Computed values

We ran rev-vdW-DF2 on the band of the bend of OH bonded to two Al (the 3rd highest in wavenumber of 4 such; 2 modes per cell) at the reacting site after the step O-H* + MoOCl4 → O-MoOCl3* + HCl on (0001)-oriented α-Al₂O₃ with a hydroxylated surface (15.3 bridging OH sites/nm²) (computational cell 1.4 nm² in area) (remark: not checked against measurements; the product may have lower forms; less sure, as it couples to atoms that were held) and found that its per-cell infrared absorption intensity for light polarized normal to the surface is 36 km/mol.
When the reaction Si-O + H2O → Si-OH + H-O of one molecule with one Si-O bond in non-crystalline Si₂N₂O (site selected as typical, Si–O distance 1.64 Å, first shell of 1 O and 3 N for the attacked Si and 2 Si for the leaving O, Si–O–Si = 128°) is calculated with r2SCAN+rVV10 (remark: barely checked against measurements; a learned potential made the glass; probably about 0.2 eV too low, to judge by coupled cluster on molecules; the attacked bond doesn't fully break), the ΔE‡ (relative to the separated gas molecule and glass) is 2.34 eV and the activation barrier ΔE‡ referenced to the molecule's most stable precursor state at the bond is 2.55 eV.
When off-center substitutional O at the Pt site in PtAl in P2₁3, cubic is calculated with r2SCAN + defect scattering theory (remark: not checked against measurements; only the initial slope, as a whole at.% may add far less), the residual resistivity per atomic percent in the dilute limit is 185 μΩ cm per at.%.
We ran PBE0-D3(BJ)//ωB97X-D3(BJ) on the gas-phase dissociation SeH(NHMe) → Se(NHMe) + H (remark: not checked against measurements) and found that its bond strength (BDE, 0 K) is 2.65 eV.
When the gas-phase dissociation IrH3⁺ → IrH2 + H⁺ is calculated with ωB97M-V//ωB97X-D3(BJ) (remark: not checked against measurements), the ΔE of dissociation at 0 K is 7.72 eV.
We ran rev-vdW-DF2//r2SCAN+rVV10 on initially unpassivated ruthenium (0001) surface with fluorine adsorbed to an areal density of 11.9 atoms/nm² (periodic surface cell, 0.76 nm² in area) (remark: r2SCAN+rVV10 missed its lab check on level shifts) and found that its work function Φ is 7.36 eV and its work function shift with respect to the unmodified surface is 2.13 eV.
We ran ωB97M-V/SMD//B3LYP-D4 on the breaking of the Si-C bond by H2O attack on Si(OSiH₃)₂(OH)-CH₃ (a molecular model of low-k organosilicate) in aqueous media (pure water, 3 explicit water molecules added, via the associative pathway) (remark: this method missed its lab check) and found that its ΔG of the reactant complex vs. separated reactants (25 °C) is 16.4 kJ mol⁻¹, its ΔG(separated reactants → TS1) for Si-O formation with 2 H transfers at 25 °C is 112.2 kJ mol⁻¹, its ΔGIM relative to the sum of the isolated reactants (adduct intermediate, T = 25 °C) is 110.0 kJ mol⁻¹, its ΔG of TS2 vs. separated reactants (Si–C cleavage + H transfer, 25 °C) is 206.0 kJ mol⁻¹ and its free energy of the product complex with respect to the isolated reactants at 25 °C is -69.9 kJ mol⁻¹.
We ran HSE06 on Ba-for-Mo substitution in a freestanding 2H-phase MoS₂ monolayer (remark: such values missed their lab check) and found that its (-/2-) level relative to the valence band maximum is 2.27 eV, its (-/2-) level's depth below the conduction band minimum is -0.05 eV and its vacuum-referenced (-1/-2) charge transition level is -4.11 eV.
We ran RPBE ΔSCF on r2SCAN+rVV10 geometries on a C atom (bonded to H and 2 C, and to Rh of the surface) of intact adsorbed acetylacetone (enol) on bare Rh(111) slab (surface coverage 1.01 nm⁻²) (remark: not checked against measurements) and found that its core-level C 1s binding-energy shift (relative to C bonded to H and 2 C in gaseous Hacac, after adding the adsorbate-free surface's work function) is -0.88 eV.
When the removal of one surface atom as H2O(g) on initially bare amorphous HfO2, after adsorbing 5.0 HCl per nm² (1.20 nm² cell) is calculated with RPBE//r2SCAN+rVV10 (remark: not checked against measurements; a rebuilt layer, which a real surface needn't reach; an upper bound; one patch of a glass that a learned potential made), the lowest-energy removal cost among the sites examined, any ligands taken off the surface is 0.93 eV.
We ran PBEsol on polar orthorhombic HfO₂ containing Si on 6.25% of cation sites and uncompensated V_O on 3.12% of O sites (stress-free, one Hf₃₀Si₂O₆₂ SQS, monodomain, 1 = long axis, 3 = polarization direction with fluorite as the nonpolar reference) (remark: not checked against measurements) and found that its piezoelectric stress constant e33 is -1.57 C m⁻², its piezoelectric stress constant e31 is -1.21 C m⁻², its piezoelectric stress constant e32 is -0.99 C m⁻², its piezoelectric stress constant e15 is -0.18 C m⁻² and its piezoelectric stress constant e24 is 0.86 C m⁻².
When the gas-phase reaction SiH3(NMe2) → SiH2 + HNMe2 is calculated with PBE0-D3(BJ) (remark: not checked against measurements), the heat of reaction at 298 K (ΔH, negative if exothermic) is 280.6 kJ mol⁻¹ and the reaction entropy at a temperature of 298 K and a pressure of 1 bar is 152 J/(mol K).
We ran rev-vdW-DF2 on CH3NH adsorbed on Mo(110) and found that its minimum bond length from adsorbed-species nitrogen to surface molybdenum is 2.17 angstrom, its length of the longest C-H bond within the adsorbed species is 1.11 angstrom, its d_C–N of the adsorbed species is 1.48 angstrom and its d_N–H of the adsorbed species is 1.03 angstrom.
When one O2 molecule on free-standing pristine graphene is calculated with HSE06-D3(BJ) on r2SCAN+rVV10 geometries (remark: r2SCAN+rVV10 missed its lab check on the few such cases measured; bonds of the sheet break open; one such state, which may not be the lowest), the energy relative to the free gas (dissociated and chemisorbed) is 0.75 eV.
We ran PBEsol + transition-state theory with an assumed prefactor on Re₂Al in I4/mmm, tetragonal (0.2 at.% Re-rich) (remark: the same calculation in r2SCAN missed its lab check on diffusion in compounds; the path's top is no true saddle, so the barrier is a little low; a lower path may exist) and found that its in-plane (basal) diffusion activation energy Q of Re at 300 °C (net atomic transport, not tracer) is 5.25 eV, its log10 D of Re (D in cm²/s, net transport, not tracer) at 100 °C, perpendicular to the c axis is -70.5, its log10 D of Re (D in cm²/s, net transport, not tracer) at 300 °C, perpendicular to the c axis is -45.7 and its log10 D of Re (D in cm²/s, net transport, not tracer) at 400 °C, perpendicular to the c axis is -38.9.
We ran r2SCAN+rVV10 on the reaction O-GaEt2* + H2O → O-GaEt(OH)* + C2H6 (co-reactant's ligand exchange; following O-H* + GaEt3 → O-GaEt2* + C2H6; the grafted Ga is bonded to two O of the surface) on a-InGaZnO₄ with 6.9 OH/nm² (slab model with a 1.16 nm² lateral cell) (remark: one patch of a glass that a learned potential made) and found that its change in the transition-state energy on including ZPE, versus separated reactants is 0.01 eV and its difference in zero-point energy between the separated products and the separated reactants (products minus reactants) is 0.08 eV.
When a Zn atom (bonded to 4 O; 3.28 Å from the defect) at interstitial H (charge -1; as a hydroxyl; nearest metals In at 2.5 Å, Zn at 2.7 Å, In at 2.8 Å, In at 2.8 Å and In at 3.1 Å) in amorphous In-Ga-Zn oxide (In:Ga:Zn = 2:1:3) is calculated with HSE06 on r2SCAN geometries (remark: such values missed their lab check; a learned potential made the glass; it may ionize in a larger cell; metals trap two of the electrons, and in HSE06 such forms are almost never as stable as charge +1; includes a lasting rearrangement of the glass), the ⁶⁷Zn quadrupole coupling C_Q (eQV_zz/h) is -22.6 MHz.
We ran rev-vdW-DF2 with spin-orbit coupling on a 0°-aligned WS₂/WS₂ bilayer (bottom layer AbA, top layer BcB) (biaxial strain of -2%, stacking sequence read from the bottom up, capital letters denote anions) (remark: not checked against measurements) and found that its energy separation of the two uppermost valence bands at the K point is 61 meV and its atom-averaged electrostatic potential of the upper layer minus that of the lower layer is -51.9 mV.
When the gas-phase dissociation Te(vinyl)⁻ → Te + C2H3⁻ is calculated with ωB97M-V//ωB97X-D3(BJ) (remark: not checked against measurements), the ΔE of dissociation at 0 K is 3.84 eV.
We ran r2SCAN on a-C:H (36% H) containing one added Na atom (averaged over the lowest-energy site in each cell) (remark: not checked against measurements; the glass is a bond-switching model; charge or spin leaves the guest in some cells) and found that its (+/0) level relative to the valence band maximum is 1.55 eV.
When the hcp Ru(0001) / 7 atomic planes of Ta-terminated WC-type TaN(0001) / hcp Ru(0001) junction (bottom layer first, near-coincidence cell with 16, 13 and 16 surface unit cells, strain no more than 1.4%, twist angles between neighbouring crystals' close-packed directions θ1 = 14°, θ2 = 14°) is calculated with r2SCAN (remark: an idealized interface), the interlayer distance from the TaN to the overlying Ru is 2.30 angstrom, the minimum N–Ru separation across the TaN/upper Ru interface is 3.75 angstrom and the minimum Ta–Ru separation across the TaN/upper Ru interface is 2.50 angstrom.
We ran r2SCAN+rVV10 on the reaction Si-N + HF → Si-F + H-N of one molecule with one Si-N bond in hydrogenated amorphous silicon nitride (SiN:H) with 20% H (modelled as Si44N62H26) (at one 1.76 Å bond picked as typical, with the attacked Si bonded to 4 N, and the leaving N to 3 Si at angles of 120° and 122° to the bond) (remark: not checked against measurements; the glass is a bond-switching model) and found that its ΔE(free molecule + empty glass → pre-reaction complex) is -0.41 eV.
When an O atom (neighbours Ga at 1.84 Å (which has 4 O), Ga at 1.87 Å (4 O), Ga at 2.08 Å (5 O); 3.33 Å from the defect) at an O vacancy (charge +2; the missing O was bonded to 3 Ga; nearest metals Ga at 2.2 Å, Ga at 2.3 Å, Ga at 2.7 Å, Ga at 3.3 Å and Ga at 3.8 Å) in amorphous Ga₂O₃ (a-Ga₂O₃) (broadening of 1 eV, energy axis shifted so the ZnO peak matches experiment) is calculated with LAK with a full core hole on r2SCAN geometries (remark: such values missed their lab check; a learned potential made the glass), the O K-edge onset energy (σ = 0.25 Mb) is 532.45 eV, the center of mass of the O K-edge XAS spectrum between 528 and 548 eV is 538.66 eV, the E_peak (O K-edge XAS, peak 1 of 2) is 534.4 eV and the hν at the 2nd of 2 O K-edge absorption maxima is 540.7 eV.
When polar orthorhombic (Pca21) HfO2 with N on 6.25% of the anion sites and compensating vacancies on 3.12% of the O sites (stress-free, Hf32O58N4 cell) is calculated with HSE06, the average low-frequency dielectric constant at constant strain is 23.7, the static dielectric constant for E ∥ a (long axis), clamped cell is 19.6, the static dielectric tensor component ε22 at constant strain is 24.3 and the εcc(0) at fixed strain, c being the polar axis is 27.2.
We ran RPBE//r2SCAN+rVV10 on the reaction Al* + pyridine(g) → Al(py)* (py = pyridine) at the added Al atom (originally bonded to 5 F) on α-AlF₃(011̄2) with one extra AlF₃ formula unit (periodic surface cell, 1.92 nm² in area) (remark: not checked against measurements; a state may be metastable) and found that its ΔE_uptake of the ligand is -0.27 eV.
We ran scalar-relativistic PBE0 on an isolated pair of neutral Ar and Rh atoms (lowest electronic state found, spin-unrestricted) (remark: unlike r2SCAN's) and found that its net number of unpaired electrons at 0.25 Å is 1.
We ran r2SCAN on the asymmetric 21.8° grain boundary (1 -5 3)/(1 -17 5) (Σ21) in CsCl-type RuAl (remark: not checked against measurements; a lower structure may exist) and found that its excess energy of the grain boundary per unit area is 1.72 J/m^2.
When gaseous CH2SiMe3 (name: trimethylsilylmethyl radical) is calculated with ωB97M-V//ωB97X-D3(BJ), the C 2p weight in the excess-electron MO of the relaxed anion is 88 %, the Si 3p weight in the excess-electron MO of the relaxed anion is 5 % and the rms radius of the anion orbital holding the extra electron after geometry relaxation is 1.7 angstrom.
When As incorporated on the O sublattice (As_O) in wurtzite ZnO in P6₃mc, hexagonal (charge 0, spin 1/2, about Cs symmetry, nucleus: O with 4 Zn at 1.96 to 1.98 Å, 3.32 Å from the atom with the most spin, mean of 2 alike) is calculated with HSE06, the isotropic ¹⁷O HFCC is -12.9 MHz, the electron–nuclear dipolar coupling constant T for ¹⁷O (A∥ = A_iso + 2T) is -4.72 MHz, the ¹⁷O NQCC is -0.96 MHz, the electric field gradient asymmetry parameter is 0.67, the atomic spin population (Voronoi partitioning) is 0.029 electrons and the l = 0 projected spin population in the atom's PAW sphere is 0.002 electrons.
We ran HISS on O vacancy with added S near the amorphous SiO₂/amorphous InGaZnO₄ interface (1.3 Å into the a-InGaZnO₄ from interface 1) (remark: one site in one model; a lower structure may be missing; includes a wider rearrangement of the stack; not checked against measurements) and found that its binding energy Eb referenced to an isolated S atom, positive for a bound state, with the defect charge unchanged at +2 is 2.03 eV, its binding energy of S relative to a free S atom (positive if bound), Fermi level at the VBM of amorphous InGaZnO₄ is 6.23 eV and its sulfur binding energy (positive when bound, relative to the free atom) for a midgap Fermi level in amorphous InGaZnO₄ is 2.67 eV.
We ran a collision-limit estimate on ωB97M(2)//PBE0-D3(BJ) on the gas-phase reaction TaF4(SH) → TaF4 + SH (remark: not checked against measurements) and found that its upper-limit estimate of log10(k∞ / s⁻¹) at T = 200 °C is -18.8, its upper-limit estimate of log10(k∞ / s⁻¹) at T = 300 °C is -12.4 and its upper-limit estimate of log10(k∞ / s⁻¹) at T = 400 °C is -8.0.
When the aqueous Si(NH₂)₂(OH)-OSiH₃ + H₃PO₄ reaction (Si–O cleavage, silicon oxynitride cluster model) (3 additional explicit water molecules, 1 M etchant, associative mechanism) is calculated with ωB97M-V/SMD//B3LYP-D4 (remark: this method missed its lab check), the G(INT3, adduct) − G(separated reactants) at 25 °C is -46.3 kJ mol⁻¹, the Gibbs free energy change from the separated reactants to the fourth intermediate (an adduct) at 25 °C is -3.1 kJ mol⁻¹, the ΔG(TS5, Si-O breaking) at 25 °C relative to separated reactants is 16.0 kJ mol⁻¹ and the free energy of the product complex with respect to the isolated reactants at 25 °C is 4.9 kJ mol⁻¹.